Computed values

| Compound | Space group | Case | Theory | Remark | Result |
|---|---|---|---|---|---|
| TiMo3Te8 | P-6m2 | Ti_i^0, calculated in a cell of 36 atoms | rVV10 | - | N(E) within ~0.4 eV of EF 0.358 states/eV per atom |
| L12 VRh3 | - | Mo_V, site fraction 1/8 | r2SCAN+SOC | - | N(E) within ~0.4 eV of EF 0.687 states/eV per atom |
| UAuCu4 | F-43m | Cu_U^0, 24-atom supercell, elemental reference states | HSE | not the ground state; doubtful: it includes the strain energy of another functional's geometry | energy of formation -0.23 eV |
| YCu4P2 | P42/mnm | (001) surface, 9.4 Å film | HISS | - | N(E) within ~0.2 eV of EF 0.268 states/eV per atom |